Computed values

With hybrid DFT (HSE06), we obtain for TaSiC₂ [R3m] a density of states within about 0.2 eV of the Fermi level of 0.286 states/eV per atom and a mean Fermi velocity of 4.612 10⁵ m/s. Calculations on AuCu₄Sn [F4̄3m] with MS1 yield a density of states within about 0.2 eV of the Fermi level of 0.342 states/eV per atom. With DFT (PBEsol), we obtain for IrRhAgGa [F4̄3m] (with the lattice vectors of IrRhZnGa) a density of states within about 0.2 eV of the Fermi level of 0.928 states/eV per atom and a mean Fermi velocity of 3.770 10⁵ m/s. Calculations on Ca2Si3 [Immm] with r2SCAN+D3(BJ)-ATM yield a density of states within about 0.2 eV of the Fermi level of 0.401 states/eV per atom, a Drude plasma energy (mean over directions) of 5.585 eV and a resistivity times mean free path, ρλ (mean over directions) of 13.17 10⁻¹⁶ Ω m². Calculations on Mo₃In [Pm3̄n] with r2SCAN+SOC yield a density of states within about 0.2 eV of the Fermi level of 0.510 states/eV per atom. With r2SCAN+SOC, we obtain for MgHfZn [P4/nmm] a density of states within about 0.2 eV of the Fermi level of 0.485 states/eV per atom. With r2SCAN+SOC, we obtain for Mg₄RhAu [P4/mmm] (with the lattice vectors of Mg₄RhCu) a density of states within about 0.2 eV of the Fermi level of 0.241 states/eV per atom. With DFT (LDA), we obtain for RuNi₂Cu [P6̄m2] (-2.25% [11̄00] uniaxial strain) a density of states within about 0.2 eV of the Fermi level of 1.094 states/eV per atom and a mean Fermi velocity of 3.148 10⁵ m/s. With DFT (PBEsol), we obtain for TiMo [I4/mmm] (with the lattice vectors of TiNb) a density of states within about 0.2 eV of the Fermi level of 1.459 states/eV per atom. With HSEsol, we obtain for Ca₂IrNi [R3m] a density of states within about 0.2 eV of the Fermi level of 0.510 states/eV per atom, a spin polarisation near the Fermi level of -25.03 % and a largest spin moment on one atom of 0.147 μB. With rMS-RPBEl, we obtain for Pt₂AgZn [Pmm2] a density of states within about 0.2 eV of the Fermi level of 0.422 states/eV per atom and a mean Fermi velocity of 6.100 10⁵ m/s. With hybrid DFT (HSE06), we obtain for Rh2CuTi3 [Cmmm] (on the lattice of Rh2CuAl3) a density of states within about 0.2 eV of the Fermi level of 0.453 states/eV per atom. With hybrid DFT (HSE06), we obtain for La₃NAs₂ [Immm] a density of states within about 0.2 eV of the Fermi level of 0.059 states/eV per atom, a shear modulus (Hill average) of 43.90 GPa, a Young's modulus (Hill average) of 111.6 GPa, a Poisson's ratio (Hill average) of 0.271, a longitudinal speed of sound in a polycrystal of 4.720 km/s and a transverse speed of sound in a polycrystal of 2.647 km/s. Calculations on MoVSi2 [P2/m] with TM yield a density of states within about 0.2 eV of the Fermi level of 0.701 states/eV per atom and a mean Fermi velocity of 5.064 10⁵ m/s. With r2SCAN+rVV10, we obtain for Zr₅Co [P4/mmm] (strained +4.5% in shear between [100] and [001]) a density of states within about 0.2 eV of the Fermi level of 1.048 states/eV per atom, an energy relative to the unstrained cell of 6.308 meV/atom and a shear stress of 2.169 GPa. With HSE06+D3(BJ), we obtain for HfTaSnSe₆ [P3m1] a density of states within about 0.2 eV of the Fermi level of 0.230 states/eV per atom.